Calculated properties

With DD-RSH-CAM, we obtain for Gd_{Mg} in normal spinel magnesium aluminium oxide a distance from the Gd atom to its nearest neighbour, O (charge +1) of 2.10 Å, a displacement of the Gd atom from the lattice site (charge +1) of 0.01 Å, a distance from the Gd atom to its nearest neighbour, O (charge -1) of 2.12 Å and a displacement of the Gd atom from the lattice site (charge -1) of 0.11 Å.

Calculations on Gd_{Be} in wurtzite beryllium monoxide (P63mc) with HSE06 hybrid DFT yield a distance from the Gd atom to its nearest neighbour, O (charge -2) of 2.12 Å, a displacement of the Gd atom from the lattice site (charge -2) of 0.41 Å, a distance from the Gd atom to its nearest neighbour, O (charge -3) of 2.14 Å and a displacement of the Gd atom from the lattice site (charge -3) of 0.41 Å.